First-principles data

Formula, Space group, Case, Functional, Formation energy [eV per atom]
double perovskite LiBa2ReO6, Fm-3m, no spin, r2SCAN, -2.6
ScTi2Fe2Al3, "P4mm, no. 99", -, PBE, -0.4
Mn2TaO6, "P4_2/mnm, no. 136", -, PBE, -2.1
Mn2Fe2CoAl2, "I4/mmm, no. 139", -, r2SCAN, -0.2
Ag2CoBr4, "I-42m, no. 121", -, r²SCAN+rVV10, -0.5
Fe6GaSn, Fm-3m, -, r2SCAN, 0.0
Rb2PdS6, "Pccm, no. 49", -, r²SCAN+rVV10, -0.6
LiMoO2, "P-1, no. 2", -, HSEsol, -2.1
BiCuF6, "R-3, no. 148", -, r2SCAN, -2.1
potassium metagallate (KGaO2), "I-42d, no. 122", -, r2SCAN, -2.0
ordered Sr0.5Ca0.5, "P-3m1, no. 164", -, r²SCAN+rVV10, 0.0
CsAg3Se2, "C2/m, no. 12", -, r²SCAN+rVV10, -0.5
B4AsP3, "P3m1, no. 156", -, r2SCAN, -0.4
Cs3CoFeO5, "C222_1, no. 20", -, r²SCAN+U, -1.5
BiCuI4, "Imma, no. 74", -, HSE06, -0.4
Cs2Te3, "Fmmm, no. 69", -, PBE, -0.7